Task: estimate the r2SCAN+rVV10 result for the ligand transfer O* + COF2 → O-COF* + F*, which hands F to a top Mo atom (originally bonded to 6 O) on bare α-MoO3(010) (1.29 nm² cell) (remark: the slab may be too thin).
Answer: F-Mo separation at the saddle point (bond formed in the reaction) 2.28 Å, C-O separation at the saddle point (bond formed in the reaction) 1.68 Å, carbon-fluorine distance in the transition-state geometry, for the bond that breaks 1.61 Å and lower bound on the imaginary frequency of the transition state 409 cm^-1